{"compound": "the gas-phase reaction Sc(acac)3 → Sc(acac)2 + acac", "system": "acac: acetylacetonato", "method": "PBE0-D3(BJ)", "interatomic distance from scandium to the oxygen atom of the leaving ligand in the reactant [angstrom]": 2.088, "overall Wiberg-Mayer bond order between the leaving ligand and the rest of the complex": 0.85, "q_Bader(leaving ligand) in the reactant [e]": -0.74, "vertical bond dissociation energy, electronic energy only [kJ/mol]": 600}
{"compound": "gas-phase reaction Sc(hfac)3 → Sc(hfac)2 + hfac", "system": "hfac: hexafluoroacetylacetonato", "method": "PBE0-D3(BJ)", "interatomic distance from scandium to the oxygen atom of the leaving ligand in the reactant [angstrom]": 2.088, "overall Wiberg-Mayer bond order between the leaving ligand and the rest of the complex": 0.83, "q_Bader(leaving ligand) in the reactant [e]": -0.74, "vertical bond dissociation energy, electronic energy only [kJ/mol]": 573}
{"compound": "gas-phase reaction Sc(OEt)3 → Sc(OEt)2 + OEt", "method": "PBE0-D3(BJ)", "interatomic distance from scandium to the oxygen atom of the leaving ligand in the reactant [angstrom]": 1.873, "overall Wiberg-Mayer bond order between the leaving ligand and the rest of the complex": 0.89, "inverse compliance constant of the breaking bond [N/m]": 343, "q_Bader(leaving ligand) in the reactant [e]": -0.70, "vertical bond dissociation energy, electronic energy only [kJ/mol]": 473}